Simulation summary

## La4AlTe3 [Pm-3m], (100) surface
RPBE results
remark: on the La2AlTe side of (100), next to La, at a higher saddle than the lowest, with the bond at 1.17 Å
transition-state energy ETS for dissociative adsorption of N2 with the RPBE functional: 0.21 eV

## RbB5C [P4/m, No. 83], (221) facet
band alignment in G0W0 (on r2SCAN's bands) results
E_vac − E_VBM at the G0W0 level: 4.42 eV
EA (G0W0, most stable surface): 2.19 eV

## Ta8W [I4/mmm, No. 139]
r2SCAN+rVV10 results
bulk elastic modulus: 218 GPa

## ErPt2Al3 [P6/mmm, No. 191], elements: metals
r²SCAN results
minimum site-exchange energy of two unlike atoms: 1.99 eV

## Y2Po2O7 [Fd-3m, No. 227]
r²SCAN results
shear modulus μ: 71 GPa
Young's modulus E: 183 GPa

## CsB4H [I4/mmm, No. 139]
r2SCAN+rVV10 results
magnetic moment per atom: 0.00 μ_B/atom

## Fe6RuPd [P4mm]
r²SCAN results
shear modulus μ: 66 GPa
Young's modulus E: 178 GPa

## scheelite-type SrMoO4 [I41/a]
r²SCAN results
D_calc: 4.69 g/cm3
E_hull (compound itself excluded from the hull): -256 meV per atom
atomisation energy per atom: 5.90 eV per atom
lab value: density = 4.701 g/cm³ (tetragonal, 298 K)

## Sc2ZrTlP2S2 [R-3m]
r²SCAN results
shear modulus μ: 46 GPa
Young's modulus E: 115 GPa

## V2O5 [Pnma, No. 62]
HSE06 results
calculated band gap: 3.58 eV
lab value: V2O5 (Pmmn): band gap = 2.23 eV

## YBiO4 [C2/c, No. 15]
HSE06+D3 results
formation energy from the elements: -2.12 eV per atom

## LaB3N [I4/mmm, No. 139], (110) facet
r²SCAN results
surface energy: 1.45 J/m²